GLLB-SC predicts that trigonal Zn₂BeSe₂Te (#156) (+2.25% biaxial strain in the (10-10) plane) has a calculated band gap of 0.89 eV.